Formula, System, Theory, Remark, ¹⁷O quadrupole coupling constant (C_Q) [MHz]
amorphous InGaZnO4, "O atom (bonded to 1 In, 1 Ga and 1 Zn; 2.89 Å from the defect) at interstitial H (charge +1; as a hydroxyl; nearest metals Ga at 2.3 Å, Ga at 2.4 Å, Zn at 2.6 Å, Zn at 2.6 Å and Ga at 2.9 Å)", HSE06 on r²SCAN geometries, such values missed their lab check; a learned potential made the glass, 4.93